Calculated properties

[GLLB-SC] W2MoS6 (Cm): computed band gap = 1.43 eV
[DFT-HSE06] molybdenum hemicarbide(0 1 0) (#58), slab thickness = 13.0 Å: computed band gap = 0.00 eV [experimental value: bulk MoC0.5 (alloy, β, hexagonal, P63/mmc): band gap 0 eV (a metal, no gap)]